DFT results

r²SCAN+rVV10 predicts that polar Pca2₁ orthorhombic Hf₀.₅Zr₀.₅O₂ ((111) film at +3% biaxial strain, one quasi-random Hf16Zr16O64 cell) has a mean Born effective charge of Hf of 5.24 e, a mean Born effective charge of Zr of 5.32 e and a mean Born effective charge of O of -2.64 e.